Computed values

With r2SCAN+rVV10, we obtain for initially bare Rh(111), after adsorbing 8.0 O per nm² (0.75 nm² cell) (remark: from a provisional projection; r2SCAN+rVV10's magnetism here may be an artefact) a baseline mean ICOHP per surviving Rh–Rh back bond, prior to modification, surface Rh that goes on to bond 1 added O of -1.27 eV and a post-modification mean ICOHP of surviving Rh-Rh back bonds at surface Rh bonded to 1 added O of -1.14 eV.